DFT results

[DFT-r2SCAN] Zn2AsN3 in Cmc21, (100) surface: ionization energy = 5.7 eV
[DFT-HSE06] AsP3Sn2Zn2 in C2: calculated band gap = 1.4 eV
[DFT-r2SCAN] As7Ga8P in F-43m: volume = 22 Å³/atom
[r²SCAN, harmonic] Dy2N3Zr2 in C2/m: lowest optical phonon at Γ (negative if imaginary) by r2SCAN = 118 cm⁻¹, highest phonon at Γ without the LO shift by r2SCAN = 528 cm⁻¹, lowest phonon among the waves that double the cell (negative if imaginary) by r2SCAN = 63 cm⁻¹, most imaginary phonon (negative, or 0 if there is none) by r2SCAN = 0 cm⁻¹, top of the phonon spectrum by r2SCAN = 532 cm⁻¹, mean phonon frequency by r2SCAN = 281 cm⁻¹
[r²SCAN+rVV10] F6O2PSb in P-1, (1-11) surface plane: surface energy = 0.1 J/m2
[DFT-PBEsol] Ta4Ni3 in P6/mmm: shear modulus = 126 GPa, Young's modulus = 319 GPa
[r²SCAN+U+rVV10] Ni7O16Sn in P-3m1, (01-12) surface plane, without spin polarization: surface energy = 1.8 J/m2
[DFT-r2SCAN] AlFe4Si3 in P4/mmm, point defect Ga_i: change of the cell's net moment with one Ga atom added = 2.92 μB